First-principles data

Task: estimate the r2SCAN with spin–orbit coupling result for monoclinic SrCuSbTe₃ (P2₁/m) (remark: The undoped crystal's own electrons and holes change the coefficient by 10 μV/K or more up to 10¹⁹ per cm³ at 600 K and up to 10²⁰ at 900 K, and the second set's often at heavier doping and lower temperature too. Those values, of which some even have their sign reversed, hang on the gap, and on giving electrons and holes the same relaxation time. r2SCAN usually makes a gap too narrow. HSE06 gives these bands a gap of 0.89 eV).
Answer: intrinsic electrical conductivity divided by the relaxation time at 300 K 0.00077 ×10¹⁸ per Ω m s, intrinsic electrical conductivity divided by the relaxation time at 600 K 0.12 ×10¹⁸ per Ω m s and intrinsic electrical conductivity divided by the relaxation time at 900 K 0.72 ×10¹⁸ per Ω m s

Q: What does r2SCAN with spin–orbit coupling give for CaSnS2F (P4/nmm) (remark: The undoped crystal's own electrons and holes change the coefficient by 10 μV/K or more up to 10²⁰ per cm³ at 300 K, up to 10²¹ at 600 K and up to 10²¹ at 900 K, and the second set's often at heavier doping and lower temperature too. Those values, of which some even have their sign reversed, hang on the overlap, and on giving electrons and holes the same relaxation time. r2SCAN can close a real gap)?
A: The undoped electrical conductivity over relaxation time along the a axis at 300 K is 530 ×10¹⁸ per Ω m s, the undoped electrical conductivity over relaxation time along the a axis at 600 K is 530 ×10¹⁸ per Ω m s, the undoped electrical conductivity over relaxation time along the a axis at 900 K is 530 ×10¹⁸ per Ω m s, the undoped electrical conductivity over relaxation time along the c axis at 300 K is 0.13 ×10¹⁸ per Ω m s, the undoped electrical conductivity over relaxation time along the c axis at 600 K is 0.13 ×10¹⁸ per Ω m s and the undoped electrical conductivity over relaxation time along the c axis at 900 K is 0.14 ×10¹⁸ per Ω m s.

Task: estimate the r2SCAN with spin–orbit coupling result for cubic Ca₃AsN (Pm3̄m) (remark: The undoped crystal's own electrons and holes change the coefficient by 10 μV/K or more up to 10¹⁸ per cm³ at 900 K, and the second set's often at heavier doping and lower temperature too. Those values hang on the gap, and on giving electrons and holes the same relaxation time. r2SCAN usually makes a gap too narrow. HSE06 gives these bands a gap of 1.44 eV).
Answer: intrinsic electrical conductivity divided by the relaxation time at 600 K 0.00020 ×10¹⁸ per Ω m s and intrinsic electrical conductivity divided by the relaxation time at 900 K 0.011 ×10¹⁸ per Ω m s

Task: estimate the r2SCAN with spin–orbit coupling result for tetragonal Nb₂Rh₂GaSb (I4̄2d) (remark: The undoped crystal's own electrons and holes change the coefficient by 10 μV/K or more up to 10¹⁸ per cm³ at 600 K and up to 10¹⁹ at 900 K, and the second set's often at heavier doping and lower temperature too. Those values, of which some even have their sign reversed, hang on the gap, and on giving electrons and holes the same relaxation time. HSE06 gives these bands a gap of 0.91 eV).
Answer: intrinsic electrical conductivity divided by the relaxation time at 300 K 8.6e-05 ×10¹⁸ per Ω m s, intrinsic electrical conductivity divided by the relaxation time at 600 K 0.040 ×10¹⁸ per Ω m s and intrinsic electrical conductivity divided by the relaxation time at 900 K 0.42 ×10¹⁸ per Ω m s

Q: What does r2SCAN with spin–orbit coupling give for rhombohedral Ge₃As₂Te₆ (R3̄m) (remark: The undoped crystal's own electrons and holes change the coefficient by 10 μV/K or more up to 10¹⁸ per cm³ at 300 K, up to 10¹⁹ at 600 K and up to 10²⁰ at 900 K, and the second set's often at heavier doping and lower temperature too. Those values hang on the gap, and on giving electrons and holes the same relaxation time. r2SCAN usually makes a gap too narrow)?
A: The undoped electrical conductivity over relaxation time along the a axis at 300 K is 0.26 ×10¹⁸ per Ω m s, the undoped electrical conductivity over relaxation time along the a axis at 600 K is 3.2 ×10¹⁸ per Ω m s and the undoped electrical conductivity over relaxation time along the a axis at 900 K is 9.6 ×10¹⁸ per Ω m s.

Task: estimate the r2SCAN with spin–orbit coupling result for trigonal HgCdS₂ (P3m1) (remark: The undoped crystal's own electrons and holes change the coefficient by 10 μV/K or more up to 10¹⁸ per cm³ at 600 K and up to 10¹⁹ at 900 K, and the second set's often at heavier doping and lower temperature too. Those values, of which some even have their sign reversed, hang on the gap, and on giving electrons and holes the same relaxation time. r2SCAN usually makes a gap too narrow. HSE06 gives these bands a gap of 1.17 eV).
Answer: undoped electrical conductivity over relaxation time along the a axis at 600 K 0.019 ×10¹⁸ per Ω m s, undoped electrical conductivity over relaxation time along the a axis at 900 K 0.21 ×10¹⁸ per Ω m s, undoped electrical conductivity over relaxation time along the c axis at 600 K 0.016 ×10¹⁸ per Ω m s and undoped electrical conductivity over relaxation time along the c axis at 900 K 0.18 ×10¹⁸ per Ω m s

Q: What does HSE06 with spin–orbit coupling give for MgTiN2 (R-3m)?
A: The intrinsic electrical conductivity divided by the relaxation time at 600 K is 3.7e-05 ×10¹⁸ per Ω m s and the intrinsic electrical conductivity divided by the relaxation time at 900 K is 0.0045 ×10¹⁸ per Ω m s.

Q: What does r2SCAN with spin–orbit coupling give for orthorhombic AgCuS (Pnma) (remark: The undoped crystal's own electrons and holes change the coefficient by 10 μV/K or more up to 10¹⁸ per cm³ at 600 K and up to 10¹⁹ at 900 K, and the second set's often at heavier doping and lower temperature too. Those values, of which some even have their sign reversed, hang on the gap, and on giving electrons and holes the same relaxation time. r2SCAN usually makes a gap too narrow. HSE06 gives these bands a gap of 1.23 eV)?
A: The intrinsic electrical conductivity divided by the relaxation time at 300 K is 7.9e-06 ×10¹⁸ per Ω m s, the intrinsic electrical conductivity divided by the relaxation time at 600 K is 0.015 ×10¹⁸ per Ω m s and the intrinsic electrical conductivity divided by the relaxation time at 900 K is 0.26 ×10¹⁸ per Ω m s.

Q: What does HSE06 with spin–orbit coupling give for hexagonal SrCuAs (P6₃/mmc)?
A: The intrinsic electrical conductivity divided by the relaxation time at 300 K is 0.00025 ×10¹⁸ per Ω m s, the intrinsic electrical conductivity divided by the relaxation time at 600 K is 0.070 ×10¹⁸ per Ω m s and the intrinsic electrical conductivity divided by the relaxation time at 900 K is 0.61 ×10¹⁸ per Ω m s.

Q: What does HSE06 with spin–orbit coupling give for orthorhombic Sr₄Bi₂S (Cmce)?
A: The undoped electrical conductivity over relaxation time along the c axis at 300 K is 3.4e-06 ×10¹⁸ per Ω m s, the undoped electrical conductivity over relaxation time along the c axis at 600 K is 0.0049 ×10¹⁸ per Ω m s and the undoped electrical conductivity over relaxation time along the c axis at 900 K is 0.073 ×10¹⁸ per Ω m s.

Q: What does HSE06 with spin–orbit coupling give for BaP2 (P21/c)?
A: The largest principal value of the undoped σ/τ tensor at 600 K is 0.00016 ×10¹⁸ per Ω m s, the largest principal value of the undoped σ/τ tensor at 900 K is 0.011 ×10¹⁸ per Ω m s, the σ2/τ (undoped, 600 K) is 9.4e-05 ×10¹⁸ per Ω m s, the σ2/τ (undoped, 900 K) is 0.0069 ×10¹⁸ per Ω m s, the σ/τ (no doping, third principal direction, T = 600 K) is 7e-05 ×10¹⁸ per Ω m s and the σ/τ (no doping, third principal direction, T = 900 K) is 0.0051 ×10¹⁸ per Ω m s.

Q: What does r2SCAN with spin–orbit coupling give for trigonal YbMg₂Sb₂ (P3̄m1) (remark: The undoped crystal's own electrons and holes change the coefficient by 10 μV/K or more up to 10²¹ per cm³ at 300 K, up to 10²¹ at 600 K and up to 10²¹ at 900 K, and the second set's often at heavier doping and lower temperature too. Those values, of which some even have their sign reversed, hang on the overlap, and on giving electrons and holes the same relaxation time. r2SCAN can close a real gap. HSE06 gives these bands a gap of 0.65 eV; The holes are so heavy that they may hop rather than move in bands, which the calculation assumes)?
A: The undoped electrical conductivity over relaxation time along the a axis at 300 K is 45 ×10¹⁸ per Ω m s, the undoped electrical conductivity over relaxation time along the a axis at 600 K is 86 ×10¹⁸ per Ω m s, the undoped electrical conductivity over relaxation time along the a axis at 900 K is 130 ×10¹⁸ per Ω m s, the undoped electrical conductivity over relaxation time along the c axis at 300 K is 8.3 ×10¹⁸ per Ω m s, the undoped electrical conductivity over relaxation time along the c axis at 600 K is 14 ×10¹⁸ per Ω m s and the undoped electrical conductivity over relaxation time along the c axis at 900 K is 18 ×10¹⁸ per Ω m s.